Calculated properties

formula & symmetry & system & theory & result \\
\hline
CdZnAl$_{4}$O$_{8}$ & F$\bar{4}$3m & - & DFT (PBE) & average electron effective mass 0.32 m_e \\
InVC$_{2}$ & P3m1 & -1% uniaxial strain along [0001] & DFT (PBE) & E$_{strain}$ 0.702 meV per atom; uniaxial stress (tension positive) -1.689 GPa \\
SnZn2O3 & P3m1 & - & SevenNet-0 (machine-learned potential) & average volume per atom 14.6 A^3/atom \\
MnVO$_{3}$ & R$\bar{3}$ & on the lattice of MnNiO3 & DFT (PBE) & DOS within ~0.2 eV of E$_{F}$ 0.477 states/eV per atom; spin polarization ratio near the Fermi energy -5.92 %; maximum local spin moment 3.247 μ_B \\